tetragonal ErIrSi3 (space group I4mm) | PET-OMat-S (machine-learned potential) | volume per atom 17.1 Å^3/atom
orthorhombic CuCo5 (space group Cmmm) | GGA-PBEsol | net magnetization 1.34 μB/atom
cubic Ta6PtAl (space group Pm-3) | r²SCAN+rVV10 (remark: doubtful: it includes the strain energy of another functional's geometry) | ΔHf -0.32 eV atom⁻¹
hexagonal ZrNbGe2 (space group P-6m2), under 5 GPa | HSE12 | electronic DOS in a window of about ±0.2 eV centered on the Fermi energy 0.356 states/eV per atom | Fermi velocity averaged over the Fermi surface 7.423 10⁵ m/s
orthorhombic Al2OTe2 (space group Imm2) | HSE | volume per atom 29.1 Å^3/atom
monoclinic Zr6CN5 (space group C2/m), ε_[010] = +1%, uniaxial | SevenNet-0 (machine-learned potential) | volume per atom 12.5 Å^3/atom
Ag2Al (space group Cmmm) | WC | electronic DOS in a window of about ±0.2 eV centered on the Fermi energy 0.264 states/eV per atom
rhombohedral Cd4SnSTe4 (space group R-3m), using the Pb4SnSTe4 cell parameters | r²SCAN-L | electronic DOS in a window of about ±0.2 eV centered on the Fermi energy 0.175 states/eV per atom
rhombohedral Y2SiSe (space group R-3m) | TM | electronic DOS in a window of about ±0.2 eV centered on the Fermi energy 0.248 states/eV per atom | Fermi velocity averaged over the Fermi surface 4.627 10⁵ m/s
rhombohedral Ti2Nb2CrN5 (space group R3m) | MACE-MPA-0 (machine-learned potential) | B0 276 GPa
orthorhombic Hf3Ga3Al2 (space group Pmmm) | rev-vdW-DF2 | electronic DOS in a window of about ±0.2 eV centered on the Fermi energy 0.484 states/eV per atom
CsHgAlCl6 (space group P312) | PET-OMat-S (machine-learned potential) | G_Hill 4.88 GPa | aggregate Young's modulus Y (VRH) 13.25 GPa | elastic constant C11 29.61 GPa | elastic constant C12 19.28 GPa | elastic constant C13 9.07 GPa | elastic constant C33 16.92 GPa
monoclinic lithium chromium oxide (space group C2/m), ε_biax = +1.5% in the (001) plane | GGA-PBEsol | lattice parameter a 4.926 Å | length of lattice vector b 2.948 Å | c 5.041 Å | density 4.362 g cm⁻³ | mean nearest-neighbor separation 2.011 Å | shortest center-to-vertex distance in the O coordination polyhedron 1.991 Å
Hf2TiTe6 (space group C2/m) | MS-PBEl (remark: doubtful: it includes the strain energy of another functional's geometry) | ΔHf -0.79 eV atom⁻¹
orthorhombic CaCu4SbAs (space group Cmmm), under 12 GPa | MACE-MPA-0 (machine-learned potential) | volume per atom 15.4 Å^3/atom
tetragonal Sc4WMn5 (space group P4/mmm) | rev-vdW-DF2+SOC | electronic DOS in a window of about ±0.2 eV centered on the Fermi energy 1.181 states/eV per atom | maximum local spin moment 2.004 μB | largest single-atom μ_orb (magnitude) 0.027 μB
stannite-type CuMn2InSe4 | HSE | average electron effective mass 0.20 mₑ
tetragonal BaSe2Te (space group P-421m) | r²SCAN+D4 (remark: doubtful: it includes the strain energy of another functional's geometry) | ΔHf -1.26 eV atom⁻¹
tetragonal vanadium arsenide (space group I41md) | r²SCAN | lattice parameter a 3.291 Å | c 11.06 Å | density 6.980 g cm⁻³ | mean nearest-neighbor separation 2.482 Å [expt.: VAs (Pnma): density 6.28 g/cm³]
CsCl-type TlBr (space group Pm-3m) | GLLB-SC | average electron effective mass 0.25 mₑ [expt.: electron mass 0.5 m_e (cubic, polaron)]
triclinic CuCoBr2I2 (space group P1) | LDA | net magnetization 0.00 μB/atom
cubic RhNi7 (space group Fm-3m), ε_biax = -2.4% in the (001) plane | r²SCAN | electronic DOS in a window of about ±0.2 eV centered on the Fermi energy 1.192 states/eV per atom | spin polarisation near the Fermi level -74.13 % | maximum local spin moment 0.875 μB | atomic orbital magnetic moment (most magnetic element) 0.051 μB | ΔE vs. the undeformed cell 12.99 meV atom⁻¹ | half-trace of the in-plane stress tensor (compression negative) -8.335 GPa
trigonal RuIr (space group P-3m1), biaxially strained by -3% in the (0001) plane, cell otherwise fixed | GGA-PBEsol (remark: doubtful: the average over energy may be far from the value at the Fermi level itself, and can even change the other way) | electronic DOS in a window of about ±0.2 eV centered on the Fermi energy 0.827 states/eV per atom
orthorhombic Fe10Ga5Sn (space group Immm) | GGA-PBEsol | volume per atom 12.5 Å^3/atom
hexagonal Cr2Cu3Ge (space group P63/mmc) | r²SCAN (remark: not the ground state) | electronic DOS in a window of about ±0.4 eV centered on the Fermi energy 0.489 states/eV per atom | spin polarisation near the Fermi level 25.66 % | maximum local spin moment 3.869 μB
Co3Ni3Pt2 (space group Pmmm) | r²SCAN | net magnetization 1.11 μB/atom
trigonal SrZrTeO6 (space group P312) | SCAN | theoretical electronic band gap 3.41 eV
tetragonal BeMnS2 (space group I-42d), under 3 GPa | WC | directionally averaged hole effective mass (harmonic mean) 1.245 mₑ | maximum local spin moment 3.747 μB
tetragonal Hf5Mn4Fe (space group P4/mmm) | GGA-PBEsol | volume per atom 15.1 Å^3/atom
orthorhombic BaCaSn2O6 (space group Amm2) | r²SCAN | density 6.216 g cm⁻³ | mean nearest-neighbor separation 2.154 Å | lattice parameter a 8.149 Å | length of lattice vector b 5.764 Å | c 5.810 Å | mean bond length between the Sn site and its 6 nearest neighbours 2.045 Å
trigonal VSnS2Se2 (space group P-3m1) | rev-vdW-DF2 | volume per atom 21.7 Å^3/atom
monoclinic ordered Ge0.125Si0.875 (space group Cm), ε_biax = -1.6% in the (010) plane | HSE06@PBE | theoretical electronic band gap 0.86 eV